{"formula": "Pt2Pd3Zn2", "sg": "No. 12", "case": "(100) face, 13.1 Å slab", "xc": "r²SCAN", "mean NN distance [Å]": 2.620, "film thickness t from the outermost nuclear positions [Å]": 12.27, "shortest interatomic contact [Å]": 2.596}
{"formula": "MgLaYAl", "sg": "No. 216", "case": "(110) face, 10.6 Å slab", "xc": "r²SCAN", "mean NN distance [Å]": 3.205, "film thickness t from the outermost nuclear positions [Å]": 8.236, "shortest interatomic contact [Å]": 3.171}
{"formula": "Y2IrSi2", "sg": "P4/mbm", "case": "(100) surface, 12.9 Å film", "xc": "r²SCAN", "mean NN distance [Å]": 2.655, "film thickness t from the outermost nuclear positions [Å]": 12.01, "shortest interatomic contact [Å]": 2.451}
{"formula": "Mn2Fe2Co", "sg": "R3m", "case": "(11-20) surface, 4.8 Å film", "xc": "PBEsol", "remark": "doubtful", "mean NN distance [Å]": 2.321, "film thickness t from the outermost nuclear positions [Å]": 3.851, "shortest interatomic contact [Å]": 2.281}
{"formula": "LaYSeS", "sg": "No. 160", "case": "(11-20) face, 12.1 Å slab", "xc": "r²SCAN", "mean NN distance [Å]": 2.769, "film thickness t from the outermost nuclear positions [Å]": 10.46, "shortest interatomic contact [Å]": 2.599}
{"formula": "thulium", "case": "(001)-oriented film, thickness of about 8 Å, with substitution of the outermost Tm by Zr", "xc": "PBEsol", "mean NN distance [Å]": 3.071, "thickness between the outermost atoms [Å]": 3.549, "nearest-neighbour separation between a substitutional atom and the host film [Å]": 3.071}
{"formula": "MgLa2N2", "sg": "No. 139", "case": "(110) face, 10.6 Å slab", "xc": "r²SCAN", "mean NN distance [Å]": 2.309, "film thickness t from the outermost nuclear positions [Å]": 7.817, "shortest interatomic contact [Å]": 2.211}
{"formula": "Au8Ga3Sn2", "sg": "No. 12", "case": "(100) face, 20.0 Å slab", "xc": "r²SCAN", "mean NN distance [Å]": 2.599, "film thickness t from the outermost nuclear positions [Å]": 18.56, "shortest interatomic contact [Å]": 2.532}
{"formula": "Zr2NiS4", "sg": "Cm", "case": "(010) surface, 5.5 Å film", "xc": "HSE06", "mean NN distance [Å]": 2.306, "film thickness t from the outermost nuclear positions [Å]": 3.995, "shortest interatomic contact [Å]": 2.098}
{"formula": "Hf3RuPd2", "case": "(110) film, about 9 Å thick, with Rh for the outermost Pd", "xc": "PBEsol", "mean NN distance [Å]": 2.698, "thickness between the outermost atoms [Å]": 6.925, "nearest-neighbour separation between a substitutional atom and the host film [Å]": 2.600}
{"formula": "potassium cyanide", "sg": "No. 9", "case": "(010) face, 4.4 Å slab", "xc": "PBEsol", "mean NN distance [Å]": 1.676, "film thickness t from the outermost nuclear positions [Å]": 2.351, "shortest interatomic contact [Å]": 1.174}
{"formula": "CsAu2F7", "sg": "No. 15", "case": "(001) face, 9.4 Å slab", "xc": "HSE06", "mean NN distance [Å]": 2.027, "film thickness t from the outermost nuclear positions [Å]": 9.096, "shortest interatomic contact [Å]": 1.884}
{"formula": "TaVCrC2", "sg": "No. 160", "case": "(11-20) face, 8.9 Å slab", "xc": "PBEsol", "mean NN distance [Å]": 1.982, "film thickness t from the outermost nuclear positions [Å]": 7.595, "shortest interatomic contact [Å]": 1.838}
{"formula": "SrMnSi", "case": "(100)-oriented film, around 10 Å in thickness, indices relative to the ordered structure's axes, outermost Sr exchanged for Ca", "xc": "PBEsol", "mean NN distance [Å]": 2.535, "thickness between the outermost atoms [Å]": 7.808, "nearest-neighbour separation between a substitutional atom and the host film [Å]": 2.937}
{"formula": "Nb2W3Mo4", "sg": "P-3m1", "case": "(10-10) surface, 7.7 Å film", "xc": "r²SCAN", "mean NN distance [Å]": 2.611, "film thickness t from the outermost nuclear positions [Å]": 6.321, "shortest interatomic contact [Å]": 2.525}
{"formula": "MoPt3", "sg": "No. 139", "case": "(100) face, 3.9 Å slab", "xc": "r²SCAN", "mean NN distance [Å]": 2.603, "film thickness t from the outermost nuclear positions [Å]": 2.682, "shortest interatomic contact [Å]": 2.563}
{"formula": "TiMnIrZn", "case": "(110)-oriented film, thickness of about 8 Å, with substitution of the outermost Ti by Zr", "xc": "PBEsol", "mean NN distance [Å]": 2.553, "thickness between the outermost atoms [Å]": 7.365, "nearest-neighbour separation between a substitutional atom and the host film [Å]": 2.606}
{"formula": "HfCu2", "sg": "No. 191", "case": "(10-11) face, 20.1 Å slab", "xc": "r²SCAN", "mean NN distance [Å]": 2.526, "film thickness t from the outermost nuclear positions [Å]": 18.86, "shortest interatomic contact [Å]": 2.395}
{"formula": "Ge2SSe", "sg": "No. 26", "case": "freestanding sheet, N = 2 layers", "xc": "rev-vdW-DF2", "mean NN distance [Å]": 2.480, "thickness between the outermost atoms [Å]": 7.999, "mean layer spacing [Å]": 5.372}
{"formula": "Hf2TaSi2", "sg": "No. 127", "case": "(100) face, 6.8 Å slab", "xc": "r²SCAN", "mean NN distance [Å]": 2.585, "film thickness t from the outermost nuclear positions [Å]": 5.503, "shortest interatomic contact [Å]": 2.446}
{"formula": "HfZrS2Te2", "sg": "No. 8", "case": "freestanding sheet, N = 2 layers", "xc": "r²SCAN+D3(BJ)", "mean NN distance [Å]": 2.652, "thickness between the outermost atoms [Å]": 10.15, "mean layer spacing [Å]": 6.488}
{"formula": "Y3NiGa3Si2", "sg": "P-62m", "case": "(10-10) surface, 11.8 Å film", "xc": "r²SCAN", "mean NN distance [Å]": 2.646, "film thickness t from the outermost nuclear positions [Å]": 10.53, "shortest interatomic contact [Å]": 2.537}
{"formula": "La3Zn2Ga", "sg": "No. 65", "case": "(100) face, 5.2 Å slab", "xc": "r²SCAN", "mean NN distance [Å]": 3.108, "film thickness t from the outermost nuclear positions [Å]": 3.819, "shortest interatomic contact [Å]": 3.075}
{"formula": "Ti2FePtSb2", "sg": "I-42d", "case": "(110) surface, 8.5 Å film", "xc": "HSE06", "mean NN distance [Å]": 2.432, "film thickness t from the outermost nuclear positions [Å]": 7.069, "shortest interatomic contact [Å]": 2.196}
{"formula": "CuHfNS", "sg": "R-3m", "case": "(11-20) surface, 5.4 Å film", "xc": "r²SCAN", "mean NN distance [Å]": 2.131, "film thickness t from the outermost nuclear positions [Å]": 4.611, "shortest interatomic contact [Å]": 2.049}
{"formula": "tantalum nitride", "sg": "No. 109", "case": "(110) face, 9.2 Å slab", "xc": "HSE06", "mean NN distance [Å]": 2.135, "film thickness t from the outermost nuclear positions [Å]": 8.108, "shortest interatomic contact [Å]": 2.083}
{"formula": "V2Pt3Pd", "sg": "No. 65", "case": "(100) face, 7.7 Å slab", "xc": "PBEsol", "mean NN distance [Å]": 2.548, "film thickness t from the outermost nuclear positions [Å]": 5.832, "shortest interatomic contact [Å]": 2.386}
{"formula": "Pd5Au4Ag2", "sg": "No. 2", "case": "(100) face, 4.8 Å slab", "xc": "r²SCAN", "mean NN distance [Å]": 2.648, "film thickness t from the outermost nuclear positions [Å]": 3.963, "shortest interatomic contact [Å]": 2.632}
{"formula": "Ir6Al2B", "sg": "Fm-3m", "case": "(111) surface, 4.5 Å film", "xc": "r²SCAN", "mean NN distance [Å]": 2.176, "film thickness t from the outermost nuclear positions [Å]": 2.203, "shortest interatomic contact [Å]": 2.043}
{"formula": "GeAs2Te4", "sg": "R-3m", "case": "sheet, 1 layer", "xc": "r²SCAN+rVV10", "mean NN distance [Å]": 2.866, "thickness between the outermost atoms [Å]": 10.35, "lattice parameter a [Å]": 4.068}
{"formula": "HfTiSSe3", "sg": "No. 6", "case": "freestanding sheet, N = 2 layers", "xc": "r²SCAN+D3(BJ)", "mean NN distance [Å]": 2.522, "thickness between the outermost atoms [Å]": 9.240, "mean layer spacing [Å]": 6.077}
{"formula": "yttrium(III) telluride", "sg": "No. 70", "case": "(001) face, 12.9 Å slab", "xc": "HSE06", "mean NN distance [Å]": 2.994, "film thickness t from the outermost nuclear positions [Å]": 11.01, "shortest interatomic contact [Å]": 2.938}